DFT results

Within DFT (r2SCAN), AuScS$_2$ (C2/m) is found to have a m*$_{DOS}$ (electrons) of 0.77 m0, an effective density of states in the conduction band at 300 K of 1.7e+19 per cm³, an energy separation to the next conduction band of 0.99 eV, a valence-band hole effective mass of 0.65 m0, a hole DOS mass m$_{dh}$ of 1.5 m0 and a N$_V$ (300 K) of 4.5e+19 per cm³.
Ce(IO$_3$)$_3$ (P2$_1$/c) was studied in DFT (r2SCAN), where its m*$_{DOS}$ (electrons) equals 4.8 m0, its effective density of states in the conduction band at 300 K equals 2.7e+20 per cm³, its energy separation to the next conduction band of the same spin equals 0.00 eV, its ΔE from CBM to opposite-spin CBM equals 0.11 eV, its hole DOS mass m$_{dh}$ equals 23 m0 and its N$_V$ (300 K) equals 2.8e+21 per cm³.
CaAgVO$_4$ (P2$_1$/m) was studied in DFT (r2SCAN), where its m*$_{DOS}$ (electrons) equals 5.1 m0, its effective density of states in the conduction band at 300 K equals 2.9e+20 per cm³, its energy separation to the next conduction band equals 0.00 eV, its valence-band hole effective mass equals 5.3 m0, its hole DOS mass m$_{dh}$ equals 8.6 m0 and its N$_V$ (300 K) equals 6.4e+20 per cm³.
Within r2SCAN+U+rVV10, MnBr$_2$·2H$_2$O (C2/m) is found to have a m*$_{DOS}$ (electrons) of 0.36 m0, an effective density of states in the conduction band at 300 K of 5.4e+18 per cm³, an energy separation to the next conduction band of the same spin of 0.20 eV, a valence-band hole effective mass of 2.6 m0, a hole DOS mass m$_{dh}$ of 6.0 m0 and a N$_V$ (300 K) of 3.7e+20 per cm³.
Within DFT (r2SCAN), Y4CrOS6 (Pmn21) is found to have a m*$_{DOS}$ (electrons) of 2.6 m0, an effective density of states in the conduction band at 300 K of 1e+20 per cm³, an energy separation to the next conduction band of the same spin of 0.00 eV, a ΔE from CBM to opposite-spin CBM of 0.07 eV, a valence-band hole effective mass of 5.4 m0 and a hole DOS mass m$_{dh}$ of 4.3 m0.
NaFe2O3 (P21/m) was studied in r2SCAN+U, where its m*$_{DOS}$ (electrons) equals 4.1 m0, its effective density of states in the conduction band at 300 K equals 2.1e+20 per cm³, its energy separation to the next conduction band of the same spin equals 0.00 eV, its ΔE from CBM to opposite-spin CBM equals 1.76 eV, its valence-band hole effective mass equals 7.0 m0 and its hole DOS mass m$_{dh}$ equals 5.3 m0.
Within r2SCAN+U, NiP$_2$O$_6$ (C2/c) is found to have a m*$_{DOS}$ (electrons) of 17 m0, an effective density of states in the conduction band at 300 K of 1.8e+21 per cm³, an energy separation to the next conduction band of the same spin of 0.00 eV, a valence-band hole effective mass of 9.2 m0, a hole DOS mass m$_{dh}$ of 6.8 m0 and a N$_V$ (300 K) of 4.4e+20 per cm³.
Within DFT (r2SCAN), HgCd(CO$_3$)$_2$ (C2/c) is found to have a m*$_{DOS}$ (electrons) of 0.60 m0, an effective density of states in the conduction band at 300 K of 1.2e+19 per cm³, an energy separation to the next conduction band of 1.84 eV, a valence-band hole effective mass of 3.0 m0, a hole DOS mass m$_{dh}$ of 5.5 m0 and a N$_V$ (300 K) of 3.2e+20 per cm³.